We ran HSE06+D3 on WTe16Se7O56 (space group Cm) and found that its ΔEf is -0.9 eV/atom.
When tetragonal Fe4Ni (space group I4/m, tetragonal) is calculated with DFT-r2SCAN, the ΔEf is 0.0 eV/atom.
We ran r²SCAN+rVV10 on tetragonal In2SiSe (space group I-42d, tetragonal) and found that its ΔEf is -0.2 eV/atom.
We ran DFT-r2SCAN on zinc-blende gallium antimonide and found that its ΔEf is -0.2 eV/atom. Experiment gives GaSb (F-43m) a formation enthalpy of -41.8 kJ/mol (298 K).
When BaCaO2 (space group R-3m) is calculated with DFT-r2SCAN, the ΔEf is -2.9 eV/atom.
We ran r²SCAN+rVV10 on α-rhombohedral boron and found that its ΔEf is 0.0 eV/atom. When B (amorphous) is measured, the formation enthalpy is 0.9 kcal/mol, or 0.039 eV/atom (298 K, relative to crystalline beta boron).
When NiAs-type vanadium phosphide (space group P63/mmc, hexagonal) is calculated with DFT-PBEsol, the ΔEf is -0.9 eV/atom. Experimentally, it has a formation enthalpy of -255.2 kJ/mol (298 K).
We ran DFT-r2SCAN on tetragonal BeGeAs2 (space group I-42d, tetragonal) and found that its ΔEf is -0.2 eV/atom.
We ran r²SCANh on orthorhombic Ag2GeSeS2 (space group Cmc21, orthorhombic) and found that its ΔEf is -0.3 eV/atom.
We ran r²SCAN+rVV10 on hexagonal MgRuB (space group P6222, hexagonal) and found that its ΔEf is -0.1 eV/atom.
When tetragonal potassium tungstate (space group I4/mmm, tetragonal) is calculated with DFT-r2SCAN, the ΔEf is -2.3 eV/atom. Experiment gives K2WO4 (C2/m) a formation enthalpy of -1510.3 kJ/mol.
When rhombohedral YInSe3 (space group R3m, rhombohedral) is calculated with optB86b-vdW, the ΔEf is -1.2 eV/atom.